Simulation summary

compound & system & method & remark & mean bond length in cation layer 1 (counted from the surface, mean of both faces) [Å] & mean bond length in cation layer 2 (counted from the surface, mean of both faces) [Å] & mean bond length in cation layer 3 (counted from the surface, mean of both faces) [Å] \\
\hline
unsupported 6-cation-layer ZrO$_{2}$ (100) slab cleaved from the antipolar Pbca phase & indexed on a 10.1 × 5.3 × 5.1 Å cell, at +3% biaxial strain, bare & r2SCAN+rVV10 & not checked against measurements; it may have no barrier to the lower form; only metastable & 2.088 & 2.169 & 2.174 \\
freestanding (001)-oriented monoclinic HfO$_{2}$ (P21/c) thin film with a thickness of 6 cation layers & with 1 HCl taken up on each face per 26 Å² cell & r2SCAN+rVV10 & not checked against measurements & 2.104 & 2.124 & 2.125 \\